First-principles data

Task: estimate the DFT (PBEsol) result for rhombohedral ordered Ba0.5Ca0.5F [No. 166] (+1.6% uniaxial strain along [11-20]).
Answer: energy relative to the unstrained cell 0.893 meV/atom and uniaxial stress, positive in tension 0.682 GPa

Q: What does PET-OMat-S (machine-learned potential) give for orthorhombic Sc3Zr2TiCo6 [No. 65] (+2.4% biaxial strain in the (001) plane, other dimensions held)?
A: The energy relative to the unstrained cell is 15.05 meV/atom and the mean in-plane stress, positive in tension is 6.279 GPa.

Task: estimate the OFR2 result for hexagonal YPdP [No. 194] (+3% biaxial strain in the (0001) plane, other dimensions held).
Answer: energy relative to the unstrained cell 31.68 meV/atom and mean in-plane stress, positive in tension 8.820 GPa

Task: estimate the r2SCAN+rVV10 result for tetragonal Rb2ZnGeSe4 [No. 121] (-2% biaxial strain in the (100) plane).
Answer: energy relative to the unstrained cell 5.076 meV/atom and mean in-plane stress, positive in tension -1.517 GPa

Q: What does PET-MAD-S 1.6 (machine-learned potential) give for half-Heusler ScPtSb (-3% biaxial strain in the (110) plane)?
A: The energy relative to the unstrained cell is 27.78 meV/atom and the mean in-plane stress, positive in tension is -7.223 GPa.

Task: estimate the MACE-MPA-0 (machine-learned potential) result for CdY2Ag [P4/mmm] (+1.2% biaxial strain in the (001) plane).
Answer: energy relative to the unstrained cell 1.619 meV/atom and mean in-plane stress, positive in tension 0.862 GPa

Q: What does PET-OMat-S (machine-learned potential) give for Li2O [P42/mnm] (-1.2% biaxial strain in the (110) plane)?
A: The energy relative to the unstrained cell is 1.753 meV/atom and the mean in-plane stress, positive in tension is -2.483 GPa.

Q: What does r2SCAN-L give for Cd3HgSb4As4 [R3m] (+1.5% biaxial strain in the (0001) plane) (remark: doubtful)?
A: The energy relative to the unstrained cell is 2.261 meV/atom.

Q: What does optB88-vdW give for hexagonal lanthanum oxide [No. 164] (-1.5% uniaxial strain along [11-20])?
A: The energy relative to the unstrained cell is 1.159 meV/atom and the uniaxial stress, positive in tension is -1.585 GPa.

Task: estimate the SevenNet-l3i5+D3(BJ) (machine-learned potential) result for rhombohedral In6NP4As [No. 146] (-1% biaxial strain in the (0001) plane).
Answer: energy relative to the unstrained cell 1.701 meV/atom and mean in-plane stress, positive in tension -1.154 GPa

Task: estimate the DFT (r2SCAN) result for trigonal zinc sulfide [No. 156] (+5.4% shear strain between [0001] and [1-100]).
Answer: energy relative to the unstrained cell 5.389 meV/atom and shear stress 1.629 GPa

Q: What does DFT (r2SCAN) give for tetragonal InAl2NAs2 [No. 119] (+1% biaxial strain in the (001) plane)?
A: The energy relative to the unstrained cell is 1.657 meV/atom and the mean in-plane stress, positive in tension is 1.400 GPa.

Q: What does DFT (PBEsol) give for tetragonal MgAs2 [No. 98] (+5.4% shear strain between [110] and [001])?
A: The energy relative to the unstrained cell is 4.821 meV/atom and the shear stress is 1.201 GPa.

Task: estimate the DFT (r2SCAN) result for K2NaBi [P63/mmc] (-3% biaxial strain in the (0001) plane).
Answer: energy relative to the unstrained cell 8.716 meV/atom and mean in-plane stress, positive in tension -1.240 GPa

Q: What does PET-OMat-S (machine-learned potential) give for orthorhombic Sr3PbO4 [No. 38] (+3% biaxial strain in the (100) plane)?
A: The energy relative to the unstrained cell is 13.08 meV/atom and the mean in-plane stress, positive in tension is 3.586 GPa.

Task: estimate the DFT (r2SCAN) result for rhombohedral Mg3Zn2Se2Te3 [No. 160] (+2% biaxial strain in the (10-10) plane).
Answer: energy relative to the unstrained cell 5.548 meV/atom and mean in-plane stress, positive in tension 1.520 GPa

Q: What does DFT-LDA give for A15 V3Au (+2.4% biaxial strain in the (001) plane)?
A: The energy relative to the unstrained cell is 20.56 meV/atom and the mean in-plane stress, positive in tension is 9.601 GPa.

Task: estimate the DFT (PBEsol) result for ferroelectric LiTaO3 [R3c] (+4.5% biaxial strain in the (0001) plane, other dimensions held).
Answer: energy relative to the unstrained cell 30.60 meV/atom and mean in-plane stress, positive in tension 9.263 GPa

Q: What does PET-OMAD-S+D3(BJ) (machine-learned potential) give for tetragonal cadmium cyanamide [No. 122] (+1.5% biaxial strain in the (100) plane)?
A: The energy relative to the unstrained cell is 1.122 meV/atom and the mean in-plane stress, positive in tension is 0.802 GPa.

Task: estimate the DFT (r2SCAN) result for β-strontium cyanamide (+3.6% shear strain between [11-20] and [0001]).
Answer: energy relative to the unstrained cell 0.276 meV/atom and shear stress 0.141 GPa

Task: estimate the DFT (PBEsol) result for triclinic Cs2Bi2O5 [No. 1] (-1.5% uniaxial strain along [100]).
Answer: energy relative to the unstrained cell 1.004 meV/atom and uniaxial stress, positive in tension -0.871 GPa

Task: estimate the DFT-LDA result for orthorhombic AlInSbBi [No. 25] (-2.4% biaxial strain in the (010) plane).
Answer: energy relative to the unstrained cell 10.50 meV/atom and mean in-plane stress, positive in tension -2.131 GPa

Task: estimate the DFT (PBEsol) result for gamma-silicon nitride [No. 227] (+4.5% uniaxial strain along [111], other dimensions held).
Answer: energy relative to the unstrained cell 36.43 meV/atom and uniaxial stress, positive in tension 30.35 GPa

Q: What does DFT-LDA give for monoclinic Ga2S2Se [No. 9] (-2% biaxial strain in the (001) plane)?
A: The energy relative to the unstrained cell is 5.316 meV/atom and the mean in-plane stress, positive in tension is -1.975 GPa.

Task: estimate the MACE-MPA-0 (machine-learned potential) result for orthorhombic AlBP2 [No. 31] (+2.4% uniaxial strain along [001], other dimensions held).
Answer: energy relative to the unstrained cell 4.078 meV/atom and uniaxial stress, positive in tension 3.416 GPa

Task: estimate the PET-OMat-S (machine-learned potential) result for Sr2CaIn3Bi6 [C2/m] (+1.5% shear strain between [001] and [010]).
Answer: energy relative to the unstrained cell 0.269 meV/atom and shear stress 0.178 GPa

Task: estimate the AM05 result for hexagonal CaSiTeO6 [No. 188] (+1.5% uniaxial strain along [0001]).
Answer: energy relative to the unstrained cell 1.015 meV/atom and uniaxial stress, positive in tension 2.144 GPa

Task: estimate the PET-OMAD-S+D3(BJ) (machine-learned potential) result for C40 CrSi2 [P6222] (-2.4% uniaxial strain along [0001]).
Answer: energy relative to the unstrained cell 7.711 meV/atom and uniaxial stress, positive in tension -9.249 GPa

Q: What does optB88-vdW give for cubic barium zirconate [No. 221] (-2% uniaxial strain along [001])?
A: The energy relative to the unstrained cell is 5.293 meV/atom and the uniaxial stress, positive in tension is -5.963 GPa.

Q: What does MACE-MPA-0+D3(BJ) (machine-learned potential) give for trigonal GaAlNP [No. 156] (+4.5% uniaxial strain along [0001])?
A: The energy relative to the unstrained cell is 15.94 meV/atom and the uniaxial stress, positive in tension is 7.427 GPa.

Q: What does PET-OMat-S (machine-learned potential) give for cubic Hf3TaO [No. 221] (+4.5% uniaxial strain along [110], other dimensions held)?
A: The energy relative to the unstrained cell is 26.32 meV/atom and the uniaxial stress, positive in tension is 10.26 GPa.

Q: What does DFT (r2SCAN) give for BSi2As [I-42d] (-0.5% biaxial strain in the (100) plane)?
A: The energy relative to the unstrained cell is 0.609 meV/atom and the mean in-plane stress, positive in tension is -1.210 GPa.